formula & symmetry & theory & computed band gap (including any spin-orbit correction) minus the self-trapped hole level depth [eV] \\
\hline
K$_6$Si$_2$H$_5$S$_4$F & P2$_1$ & derived from HSE06, and from the study of self-trapping (r2SCAN, with the carrier's self-interaction removed), with any spin-orbit correction & 2.37 \\